additional H atom in a-W2C, average over simulation cells, zero-point energy not included by r2SCAN (remark: not checked against measurements; a learned potential made the glass) => solution energy at the most stable site (per atom, from H2 gas) -0.07 eV
additional Cl atom in a-Ti35Al15N50, in one cell, at the most stable site, with nearby atoms Al 2.30, Ti 2.59, Ti 2.60, Al 2.77 Å away, without zero-point energy by RPBE on rescaled r²SCAN geometries (remark: not checked against measurements; a site's energy may be too low, if the glass itself settled; a cell of the glass isn't fully settled; a most stable site has a host atom moved to another place, and a lower one may have been missed; a learned potential made the glass) => solution energy at the most stable site (per atom, from Cl2 gas) -1.55 eV
additional O atom in a-Ni60Nb40, one cell, lowest-energy site, Nb neighbor distances 2.14, 2.18, 2.25, 2.26, 2.26, 2.72 Å, no zero-point correction by PBEsol on rescaled r²SCAN geometries (remark: not checked against measurements; a most stable site has a host atom moved to another place, and a lower one may have been missed; a learned potential made the glass) => solution energy at the most stable site (per atom, from triplet O2 gas) -3.81 eV
additional B atom in a-Ta36Si14N50, in one cell, at the most stable site, with nearby atoms Si 2.05, Si 2.15, Ta 2.29, Ta 2.44, Ta 2.59, Ta 2.63, Ta 2.69, Ta 2.92 Å away, without zero-point energy by PBEsol on rescaled r²SCAN geometries (remark: not checked against measurements; a learned potential made the glass) => solution energy at the most stable site (per atom, from α-rhombohedral B) -0.11 eV
additional Cl atom in a-Ti42C17N41, not ZPE-corrected, lowest-energy site of one cell, surrounding Ti atoms at 2.36, 2.37 and 2.44 Å by PBEsol on rescaled r²SCAN geometries (remark: not checked against measurements; a site's energy may be too low, if the glass itself settled; a most stable site has a host atom moved to another place, and a lower one may have been missed; a learned potential made the glass) => solution energy at the most stable site (per atom, from Cl2 gas) -2.06 eV
additional N atom in a-Al60Ti40, average over simulation cells, zero-point energy not included by PBEsol on rescaled r²SCAN geometries (remark: not checked against measurements; a learned potential made the glass) => solution energy at the most stable site (per atom, from N2 gas) -3.12 eV
additional Cl atom in a-Ta75Si25, in one cell, at the most stable site, with nearby atoms Ta 2.41, Ta 2.42, Ta 2.45, Ta 2.54, Ta 2.57, Si 2.74, Si 2.75 Å away, without zero-point energy by r2SCAN (remark: not checked against measurements; a most stable site has a host atom moved to another place, and a lower one may have been missed; a learned potential made the glass) => solution energy at the most stable site (per atom, from Cl2 gas) 0.60 eV
an extra O atom in amorphous Zr41Si11N48, in one cell, at the most stable site, with nearby atoms Si 1.71, Zr 2.24, Zr 2.27, Zr 2.29 Å away, without zero-point energy by r2SCAN (remark: not checked against measurements; the glass itself settled at a site, which makes this unsure; a most stable site has a host atom moved to another place, and a lower one may have been missed; a learned potential made the glass) => solution energy at the most stable site (per atom, from triplet O2 gas) -5.32 eV
an extra C atom in amorphous TaC, mean over cells, without zero-point energy by RPBE on rescaled r²SCAN geometries (remark: not checked against measurements; the glass itself settled at a site, which makes this unsure; a cell of the glass isn't fully settled; a most stable site has a host atom moved to another place, and a lower one may have been missed; a learned potential made the glass) => solution energy at the most stable site (per atom, from diamond) -0.30 eV
additional Br atom in a-Ru50Ta50, in one cell, at the most stable site, with nearby atoms Ru 2.56, Ta 2.60, Ta 2.66, Ta 2.69, Ru 2.80, Ru 2.84, Ta 2.84, Ta 3.06 Å away, without zero-point energy by r2SCAN (remark: not checked against measurements; a most stable site has a host atom moved to another place, and a lower one may have been missed; a learned potential made the glass) => solution energy at the most stable site (per atom, from Br2 gas) 1.95 eV
an extra He atom in amorphous WN, in one cell, at the most stable site, with nearby atoms N 2.33, N 2.40, N 2.44, W 2.45, N 2.48, N 2.60, N 2.63, N 2.64, W 2.93, W 2.98, W 3.07, W 3.07, W 3.12 Å away, without zero-point energy by PBEsol on rescaled r²SCAN geometries (remark: not checked against measurements; a learned potential made the glass) => solution energy at the most stable site (per atom, from He gas) 0.52 eV
additional B atom in a-TaN, one cell, lowest-energy site, Ta neighbor distances 2.13, 2.14, 2.20, 2.27, 2.31, 2.42 Å, no zero-point correction by r2SCAN (remark: not checked against measurements; the glass itself settled at a site, which makes this unsure; a most stable site has a host atom moved to another place, and a lower one may have been missed; a learned potential made the glass) => solution energy at the most stable site (per atom, from α-rhombohedral B) -0.85 eV
additional C atom in a-WN, single-cell result, most stable binding site, local environment W 2.01, 2.01, 2.22, 2.22, 2.31 Å, without zero-point energy by RPBE on rescaled r²SCAN geometries (remark: not checked against measurements; a most stable site has a host atom moved to another place, and a lower one may have been missed; a learned potential made the glass) => solution energy at the most stable site (per atom, from diamond) 0.21 eV
additional F atom in a-Ru80P20, before zero-point correction, for one supercell, atom in its lowest-energy position 2.06 Å, 2.11 Å, 2.51 Å and 2.61 Å from four nearby Ru atoms by PBEsol on rescaled r²SCAN geometries (remark: not checked against measurements; a learned potential made the glass) => solution energy at the most stable site (per atom, from F2 gas) -0.81 eV
an extra C atom in amorphous Ti35Si22N43, mean over cells, without zero-point energy by r2SCAN (remark: not checked against measurements; a most stable site has a host atom moved to another place, and a lower one may have been missed; a site's energy may be too low, if the glass itself settled; a cell of the glass isn't fully settled; a learned potential made the glass) => solution energy at the most stable site (per atom, from diamond) -0.38 eV
additional B atom in a-Ti42Si8N50, in one cell, at the most stable site, with nearby atoms N 1.50, N 1.50, Si 2.10, Ti 2.40, Ti 2.81, Ti 2.96, Ti 2.97 Å away, without zero-point energy by RPBE on rescaled r²SCAN geometries (remark: not checked against measurements; the glass itself settled at a site, which makes this unsure; a cell of the glass isn't fully settled; a learned potential made the glass) => solution energy at the most stable site (per atom, from α-rhombohedral B) -0.89 eV